Computed values

| Crystal | System | Method | Remark | Result |
|---|---|---|---|---|
| gas-phase reaction Ti(NEtMe)4 → Ti(NHMe)(NEtMe)3 + C2H4 | - | PBE0-D3(BJ) | not checked against measurements | reaction enthalpy at 298 K 95.8 kJ/mol; reaction entropy at 298 K and 1 bar 167 J/(mol K) |
| the gas-phase reaction Pb(NEtMe)2 → PbH(NEtMe) + MeN=CHMe | - | ωB97M-V//PBE0-D3(BJ) | not checked against measurements | reaction enthalpy at 298 K 83.6 kJ/mol; Gibbs energy of reaction at 298 K and 1 bar 31 kJ/mol; Gibbs energy of reaction at 500 K and 1 bar -8 kJ/mol; Gibbs energy of reaction at 700 K and 1 bar -47 kJ/mol |
| gas-phase reaction Si(CH3)2(N(CH3)2)2 + Si(OCH3)(OSiH3)3 → Si(CH3)2(OCH3)(N(CH3)2) + Si(OSiH3)3(N(CH3)2) | second reactant: a molecular model of a methoxy group; surface modeled: silica | PBE0-D3(BJ)//ωB97X-D3(BJ) | not checked against measurements | reaction enthalpy at 298 K -5.6 kJ/mol |
| the gas-phase reaction Se(OiPr)2 + NH3 → Se(NH2)(OiPr) + iPrOH | - | r2SCAN-D4//PBE0-D3(BJ) | not checked against measurements | reaction enthalpy at 298 K 1.2 kJ/mol |
| gas-phase reaction Ge(nPr)Cl3 → GeHCl3 + propene | - | r2SCAN-D4//PBE0-D3(BJ) | not checked against measurements | reaction enthalpy at 298 K 134.5 kJ/mol |
| gas-phase reaction Al(CH3CH(CH2)CH3)2(CH3O) → Al(CH3CH(CH2)CH3)(CH3CHCH2)(CH3O) + CH3 | - | ωB97M-V//PBE0-D3(BJ) | not checked against measurements | reaction enthalpy at 298 K 333.0 kJ/mol |
| gas-phase reaction ZnF2 + H2S → ZnF(SH) + HF | - | r2SCAN-D4//PBE0-D3(BJ) | not checked against measurements | reaction enthalpy at 298 K -32.6 kJ/mol |
| gas-phase oxidative addition Rh(EtCp) + Si2H6 → Rh(EtCp)(SiH3)2 | - | ωB97M-V//ωB97X-D3(BJ) | this method missed its lab check on transition metals' reaction enthalpies; a species has a lower, rearranged form | reaction enthalpy at 298 K -217.5 kJ/mol; Gibbs energy of reaction at 100 °C and 1 bar -146.4 kJ/mol; Gibbs energy of reaction at 200 °C and 1 bar -127.3 kJ/mol; Gibbs energy of reaction at 300 °C and 1 bar -108.4 kJ/mol; Gibbs energy of reaction at 400 °C and 1 bar -89.6 kJ/mol |
| gas-phase reaction SeH2 + NH3 → SeH(NH2) + H2 | - | PBE0-D3(BJ) | not checked against measurements | reaction enthalpy at 298 K 106.4 kJ/mol; reaction entropy at 298 K and 1 bar -21 J/(mol K) |
| the gas-phase reaction cyclo[CH(CH(CH3)2)CH2CH2CH(CH3)CH2CH2] → cyclo[C(CH3)CH2CH2CH(CH(CH3)2)CH2CH] + H2 | - | rev-vdW-DF2//PBE0-D3(BJ) | not checked against measurements | reaction enthalpy at 298 K 92.4 kJ/mol |
| the gas-phase reaction Ni(CH2CHCH2)Cp → NiHCp + CH2CCH2 | - | PBE0-D3(BJ) | not checked against measurements | reaction enthalpy at 298 K 256.6 kJ/mol; reaction entropy at 298 K and 1 bar 189 J/(mol K) |
| the gas-phase reaction AlH2(iPr-amd) → AlH2 + iPr-amd | iPr-amd: N,N'-diisopropylacetamidinate | RPBE//PBE0-D3(BJ) | not checked against measurements | reaction enthalpy at 298 K 433.4 kJ/mol |